At the GGA-PBEsol level, Mg2CdZn2O5 in R-3m (+1.5% uniaxial strain along [1-100], other dimensions held) shows a strain-induced change in total energy of 1.735 meV/atom and a uniaxial stress σ (positive in tension) of 3.941 GPa.

According to GGA-PBEsol, cubic distrontium silicide in #225 (biaxially strained by +1.6% in the (001) plane, cell otherwise fixed) has a strain-induced change in total energy of 3.702 meV/atom and an average in-plane normal stress (+ tensile, − compressive) of 1.227 GPa.

According to vdW-DF2, Si7C in Pmm2 (-1.6% uniaxial strain along [100]) has a strain-induced change in total energy of 2.638 meV/atom and a uniaxial stress σ (positive in tension) of -2.865 GPa.

According to r²SCAN, tetragonal Sr3PbSe4 in #123 (+1% biaxial strain parallel to (001)) has a strain-induced change in total energy of 2.204 meV/atom and an average in-plane normal stress (+ tensile, − compressive) of 1.123 GPa.

According to MACE-MPA-0 (machine-learned potential), tetragonal FeCo2AlC in #123 (+2% biaxial strain parallel to (100)) has a strain-induced change in total energy of 10.56 meV/atom and an average in-plane normal stress (+ tensile, − compressive) of 7.817 GPa.

At the r²SCAN level, tetragonal La2GeMoO8 in #82 (+1.6% biaxial strain parallel to (001)) shows a strain-induced change in total energy of 4.871 meV/atom and an average in-plane normal stress (+ tensile, − compressive) of 3.499 GPa.

According to rVV10, orthorhombic BiN2F5 in #71 (+2.4% [010]/[100] shear strain) has a strain-induced change in total energy of 0.228 meV/atom and a τ of 0.176 GPa.

According to r²SCAN, Ca3GeO in Imma (+2.25% biaxial strain in the (001) plane, other dimensions held) has a strain-induced change in total energy of 9.959 meV/atom and an average in-plane normal stress (+ tensile, − compressive) of 3.217 GPa.

At the r²SCAN level, post-perovskite calcium tin oxide ([100] axis strained uniaxially by -1%) shows a strain-induced change in total energy of 1.336 meV/atom and a uniaxial stress σ (positive in tension) of -3.530 GPa.

At the rigid-ion Morse (force field) level, rhombohedral Zn2SnSiO6 in #146 (+2.4% biaxial strain parallel to (11-20)) shows a strain-induced change in total energy of 12.12 meV/atom and an average in-plane normal stress (+ tensile, − compressive) of 7.683 GPa.

According to PET-MAD-S 1.6 (machine-learned potential), rhombohedral Ag3AuSe2 in #155 ([11-20] axis strained uniaxially by -1%) has a strain-induced change in total energy of 0.184 meV/atom and a uniaxial stress σ (positive in tension) of -0.214 GPa.

According to BEEF-vdW, monoclinic BaCF in #12 (+1.2% biaxial strain parallel to (001)) has a strain-induced change in total energy of 1.120 meV/atom and an average in-plane normal stress (+ tensile, − compressive) of 0.771 GPa.